Q: What does r2SCAN give for orthorhombic Gd2UN4 (Pbam, No. 55)?
A: The mean atomic spin moment of gadolinium including its induced spin density is 7 μB.

Task: estimate the r2SCAN result for hexagonal ScZrGe (P-62m, No. 189) (remark: With all its spins parallel, the crystal lies 23 meV per spin above this order in r2SCAN, which is far more than in the model. So its spins don't follow the model, and none of these values can be relied on).
Answer: mean atomic spin moment of zirconium including its induced spin density 1.4 μB

Q: What does r2SCAN+U give for monoclinic Na2CuP4O12 (C2/c, No. 15)?
A: The mean atomic spin moment of copper including its induced spin density is 1 μB.

Q: What does r2SCAN+U give for monoclinic MnHP2O7 (P2_1/c, No. 14)?
A: The mean atomic spin moment of manganese including its induced spin density is 4 μB.

Q: What does r2SCAN+U give for monoclinic HoCoB5O10 (P2_1/c, No. 14)?
A: The mean atomic spin moment of cobalt including its induced spin density is 3 μB.

Task: estimate the r2SCAN result for NbCoRhZn (F-43m).
Answer: mean atomic spin moment of cobalt including its induced spin density 1.29 μB

Q: What does r2SCAN+U give for SrCuCr2O8 (P-1)?
A: The mean atomic spin moment of copper including its induced spin density is 1 μB.

Task: estimate the r2SCAN result for ScTi2Te4 (C2/m).
Answer: mean atomic spin moment of titanium including its induced spin density 1.37 μB

Q: What does r2SCAN give for tetragonal AgIrF6 (I-4m2, No. 119)?
A: The mean atomic spin moment of iridium including its induced spin density is 2 μB.

Q: What does r2SCAN give for orthorhombic Ca2MnN3 (Cmce, No. 64)?
A: The mean atomic spin moment of manganese including its induced spin density is 1.72 μB.

Q: What does r2SCAN give for triclinic RbTl2MnI6 (P1, No. 1)?
A: The mean atomic spin moment of manganese including its induced spin density is 4.07 μB.

Task: estimate the r2SCAN result for orthorhombic Sr2NdCu2GaO7 (Ima2, No. 46).
Answer: mean atomic spin moment of copper including its induced spin density 0.64 μB

Task: estimate the r2SCAN result for tetragonal SrSc2In2 (P4/mbm, No. 127).
Answer: mean atomic spin moment of scandium including its induced spin density 0.41 μB

Q: What does r2SCAN give for SrYIrO6 (P-31c)?
A: The mean atomic spin moment of iridium including its induced spin density is 1.98 μB.

Task: estimate the r2SCAN result for monoclinic MgAuF6 (C2/c, No. 15).
Answer: mean atomic spin moment of gold including its induced spin density 1 μB

Q: What does r2SCAN+rVV10 give for orthorhombic Cs2RuBr2F4 (Fmmm, No. 69)?
A: The mean atomic spin moment of ruthenium including its induced spin density is 2 μB.